Calculated properties

La$_{2}$Pd$_{4}$AlSn$_{3}$ (space group P$\bar{4}$m2)
functional: r2SCAN
n(Al 3p) per atom summed over filled states: 2.1
E$_{F}$-referenced center of mass of the occupied Al 3p partial DOS: -2.67 eV
n(Sn 5s) per atom summed over filled states: 1.3
E$_{F}$-referenced center of mass of the occupied Sn 5s partial DOS: -7.73 eV
n(Sn 5p) per atom summed over filled states: 2.7
E$_{F}$-referenced center of mass of the occupied Sn 5p partial DOS: -2.75 eV

TiTaGe$_{2}$As$_{2}$ (space group P4mm)
functional: r2SCAN
n(Ti 3d) per atom summed over filled states: 3.0
E$_{F}$-referenced center of mass of the occupied Ti 3d partial DOS: -1.98 eV
n(Ta 5d) per atom summed over filled states: 4.1
E$_{F}$-referenced center of mass of the occupied Ta 5d partial DOS: -2.97 eV
n(Ge 4s) per atom summed over filled states: 1.3
E$_{F}$-referenced center of mass of the occupied Ge 4s partial DOS: -9.27 eV

BiIrBr$_{6}$ (space group C2)
functional: r2SCAN+rVV10
n(Bi 6s) per atom summed over filled states: 2.0
barycentre of the filled part of the Bi 6s band referenced to the valence band edge E$_{v}$: -10.26 eV
n(Bi 6p) per atom summed over filled states: 2.0
n(Ir 5d) per atom summed over filled states: 7.6
barycentre of the filled part of the Ir 5d band referenced to the valence band edge E$_{v}$: -2.34 eV
n(Br 4p) per atom summed over filled states: 5.3

Rh$_{2}$HfGa (space group P4/mmm)
functional: r2SCAN
n(Ga 4p) per atom summed over filled states: 2.3
E$_{F}$-referenced center of mass of the occupied Ga 4p partial DOS: -4.18 eV

Yb$_{6}$RuO$_{12}$ (space group R$\bar{3}$)
functional: r2SCAN
n(O 2p) per atom summed over filled states: 4.9
E$_{F}$-referenced center of mass of the occupied O 2p partial DOS: -2.50 eV

Mg$_{2}$Ag$_{3}$Zn (space group Cmmm)
functional: r2SCAN
n(Ag 4d) per atom summed over filled states: 9.9
E$_{F}$-referenced center of mass of the occupied Ag 4d partial DOS: -5.40 eV
n(Zn 3d) per atom summed over filled states: 10
E$_{F}$-referenced center of mass of the occupied Zn 3d partial DOS: -7.71 eV

Cs3Mo4O4(PO4)3 (space group P1)
functional: r2SCAN+U
n(O 2p) per atom summed over filled states: 5.0
barycentre of the filled part of the O 2p band referenced to the valence band edge E$_{v}$: -4.37 eV

Rb$_{2}$NpCl$_{4}$F$_{2}$ (space group C2/m)
functional: r2SCAN+U
n(Rb 4p) per atom summed over filled states: 6.0
barycentre of the filled part of the Rb 4p band referenced to the valence band edge E$_{v}$: -9.06 eV
n(Np 6d) per atom summed over filled states: 1.4
barycentre of the filled part of the Np 6d band referenced to the valence band edge E$_{v}$: -3.01 eV
n(Np 5f) per atom summed over filled states: 3.7
barycentre of the filled part of the Np 5f band referenced to the valence band edge E$_{v}$: -0.78 eV

TiFeRuGa (space group I$\bar{4}$m2)
functional: r2SCAN
n(Ga 4s) per atom summed over filled states: 1.2
E$_{F}$-referenced center of mass of the occupied Ga 4s partial DOS: -7.48 eV
n(Ga 4p) per atom summed over filled states: 2.5
E$_{F}$-referenced center of mass of the occupied Ga 4p partial DOS: -3.48 eV

Zn$_{4}$CrSe$_{5}$ (space group Cm)
functional: r2SCAN
n(Zn 3d) per atom summed over filled states: 10
E$_{F}$-referenced center of mass of the occupied Zn 3d partial DOS: -7.35 eV
n(Cr 3d) per atom summed over filled states: 4.7
E$_{F}$-referenced center of mass of the occupied Cr 3d partial DOS: -1.69 eV
n(Se 4p) per atom summed over filled states: 5.1
E$_{F}$-referenced center of mass of the occupied Se 4p partial DOS: -3.44 eV

Zr$_{4}$CoCuAs$_{2}$ (space group Pm)
functional: r2SCAN
n(Zr 4d) per atom summed over filled states: 3.2
E$_{F}$-referenced center of mass of the occupied Zr 4d partial DOS: -2.06 eV
n(Co 3d) per atom summed over filled states: 7.8
E$_{F}$-referenced center of mass of the occupied Co 3d partial DOS: -2.12 eV
n(Cu 3d) per atom summed over filled states: 9.6
E$_{F}$-referenced center of mass of the occupied Cu 3d partial DOS: -3.67 eV

K$_{3}$Br$_{2}$Cl (space group P$\bar{3}$m1)
functional: r2SCAN+rVV10
n(K 3p) per atom summed over filled states: 6.0
barycentre of the filled part of the K 3p band referenced to the valence band edge E$_{v}$: -11.39 eV
n(Br 4p) per atom summed over filled states: 5.8
barycentre of the filled part of the Br 4p band referenced to the valence band edge E$_{v}$: -0.47 eV
n(Cl 3p) per atom summed over filled states: 5.8
barycentre of the filled part of the Cl 3p band referenced to the valence band edge E$_{v}$: -1.00 eV